## Cd8SSe7 (Pm), +6.75% shear strain between [100] and [001]
HSE06@PBE results
calculated min. direct gap: 1.395 eV

## ordered W0.5Mo0.5Al2 (No. 22)
vdW-DF2 results
calculated electronic band gap: 0.00 eV

## GeSi11 (No. 115)
WC results
remark: doubtful
conduction-band effective mass: 0.26 mₑ

## AgLi2P (No. 194)
PBEsol results
DOS near E_F (about ±0.2 eV): 0.072 states/eV per atom

## ScGe2GaSe5 (P3m1)
rVV10 results
E_f: -0.67 eV per atom

## MoReS4, 2D slab, biaxial in-plane strain ε = +1.6%
PBE results
DOS near E_F (about ±0.2 eV): 0.589 states/eV per atom
strain energy E_s: 4.352 meV atom⁻¹
average in-plane stress (tensile positive): 1.123 N/m

## GeHf3O8 (No. 65)
PBE results
V/N: 12.0 A^3/atom

## TiWAl2Ru2 (Imm2), on the lattice of TiWAl2Co2
RPBE results
calculated electronic band gap: 0.00 eV

## HfNbO6Pb2 (No. 123)
PBE results
cell parameter a: 4.116 Å
cell parameter along the c axis: 8.251 Å
crystallographic density D_x: 9.286 g/cm³
average nearest-neighbor distance ⟨d_NN⟩: 2.219 Å

## Cd5HgS3Te3 (No. 156), (11-20) biaxial strain, ε = -1%
MACE-MPA-0 (machine-learned potential) results
V/N: 31.3 A^3/atom

## Cu12Sn2SiGe (Fmm2), -1% biaxial strain in the (010) plane
PBE results
cell parameter a: 8.420 Å
b: 11.20 Å
cell parameter along the c axis: 9.200 Å
crystallographic density D_x: 8.428 g/cm³
average nearest-neighbor distance ⟨d_NN⟩: 2.583 Å
minimum first-shell coordination distance d_min of Ge: 2.605 Å

## YAgGe (P-62m), -3% uniaxial strain along [11-20]
PBEsol results
remark: doubtful: the k-mesh, or the interpolation on it, may be too coarse
DOS near E_F (about ±0.2 eV): 0.140 states/eV per atom

## PbSe (lead selenide) (No. 63)
r2SCAN+rVV10 results
lowest ω_opt(Γ) (< 0 if imaginary): 21.47 cm^-1

## Co2Fe3Mn (No. 65)
PBE results
DOS near E_F (about ±0.2 eV): 0.760 states/eV per atom
spin polarization ratio near the Fermi energy: 27.16 %
highest spin magnetic moment among all atomic sites: 2.662 μB

## Co2Ni2Cu (R-3m), -3% biaxial strain in the (0001) plane
EAM (force field) results
strain energy E_s: 25.63 meV atom⁻¹
avg. in-plane stress (+ = tension): -13.19 GPa

## O8SiTiZr2 (No. 65), ε = -3% along [100], all other strain components zero
PBEsol results
calculated min. direct gap: 1.733 eV

## Ge4SSe2Te (No. 6), +1.5% [010] uniaxial strain
LDA results
remark: doubtful
conduction-band effective mass: 0.27 mₑ

## Ge3Si5V2W2 (No. 6)
PBEsol results
DOS near E_F (about ±0.4 eV): 0.322 states/eV per atom

## orthorhombic tridymite (silica) (No. 20), +1.5% biaxial (001) strain at constant perpendicular cell length
HSE06@PBE results
calculated electronic band gap: 7.36 eV
expt.: unstrained SiO2 (phase not stated): band gap = 9.0 eV (300 K)

## HfO6Pb2Ti (No. 99), (110) biaxial strain, ε = +1.6%
TPSS results
remark: doubtful
conduction-band effective mass: 0.99 mₑ

## KTaO3 (potassium tantalate) (No. 221), P4/mbm starting geometry
LDA results
total energy with respect to the Pnma structure: -299.7 meV atom⁻¹

## B7Eu3V (No. 63)
PBE+U results
net magnetic moment μ: 1.90 μB/atom

## chalcopyrite lithium indium telluride, (001) biaxial strain, ε = +1.5%
revPBE+D3(BJ) results
calculated electronic band gap: 1.45 eV
expt.: unstrained LiInTe2 (tetragonal, I-42d): band gap = 1.5 eV (direct)

## LiInCl4, sheet
SevenNet-l3i5 (machine-learned potential) results
remark: without LO-TO splitting
highest phonon wavenumber at q = 0 (without LO–TO splitting): 313 cm^-1

## ordered KCl0.5Br0.5 (No. 166), +3% [11-20] uniaxial strain
PBE results
strain energy E_s: 1.286 meV atom⁻¹
σ (uniaxial, tension positive): 0.527 GPa

## CaZrO3 (calcium zirconate) (No. 148)
PBE results
calculated min. direct gap: 4.822 eV

## CSi3 (P3m1)
PBEsol results
bulk modulus K: 108 GPa

## GaInNSb (No. 160), (10-10) biaxial strain, ε = +2.4%
PBEsol results
V/N: 22.3 A^3/atom

## O4TiV (No. 7), (010) biaxial strain, ε = +1.5%
PW91 results
remark: doubtful: the average over energy may be far from the value at the Fermi level itself, and can even change the other way
spin polarization ratio near the Fermi energy: 94.47 %

## CuPt (No. 123)
PBE results
cell parameter a: 2.770 Å
cell parameter along the c axis: 3.632 Å
crystallographic density D_x: 15.41 g/cm³
average nearest-neighbor distance ⟨d_NN⟩: 2.671 Å
minimum first-shell coordination distance d_min of Pt: 2.671 Å
first-shell Pt bond distance (max.): 2.770 Å
expt.: CuPt (hongshiite, R-3m): density = 15.75 g/cm³

## cubic boron phosphide
MACE-MPA-0 (machine-learned potential) results
bulk modulus K: 149 GPa
expt.: bulk modulus = 174 GPa (diamond-like)

## NaLaHf2O6 (Fm-3m)
r²SCAN results
remark: doubtful
cell parameter a: 8.179 Å